Within r²SCAN, K2ZnTe2 [Ibam] is found to have a high-frequency dielectric constant ε∞ (r2SCAN) of 4.54.

Ca24Co5AlO36 [P-3] was studied in r2SCAN+U, where its mass density equals 3.87 g/cc, its energy above the convex hull of competing phases equals 39 meV atom⁻¹ and its electronic DOS g(EF) equals 0.23 per eV per atom.